DFT results

* orthorhombic Pd₃Se₂(1 0 0) surface in Cmcm, No. 63, 5.4 Å film: r2SCAN+SOC (remark: doubtful: it includes the strain energy of another functional's geometry) surface energy σ 0.60 J/m^2
* hexagonal CaAuSb(101̄0) surface in P6₃mc, No. 186, 12.1 Å film: hybrid DFT (HSE06) (remark: doubtful: it includes the strain energy of another functional's geometry) surface energy σ 0.78 J/m^2
* hexagonal TiNi₆Ge₆(101̄1) surface in P6/mmm, No. 191, 11.3 Å film: DFT (LDA) near-Fermi-level density of states (DOS, window half-width ≈ 0.2 eV) 0.801 states/eV per atom, largest on-site spin moment 0.000 μB
* orthorhombic TaWSi(0 1 0) surface in Ima2, No. 46, 9.0 Å film: DFT (r2SCAN) theoretical band gap 0.00 eV